DFT results

We ran r²SCAN on a Be$_{\mathrm{Si}}$ center in 4H-SiC (4H, q = -2, Si site (4 × C at 1.89–1.90 Å)) (remark: such values missed their lab check) and found that its initial-state C 1s core-level shift (CLS) in binding energy vs. pristine bulk, mean over 4 atoms 1.9 Å from the defect centre is -1.74 eV.